Compound	Space group	Method	E_form [eV per atom]
AuSbO4	C2/c	r²SCAN	-0.80
Cs3PdF6	P4/mnc, no. 128	r²SCAN	-2.45
BaMg2Ga4Al	R-3m, no. 166	r²SCAN	-0.22
Sc3GaAl	Cmcm, no. 63	r²SCAN	-0.45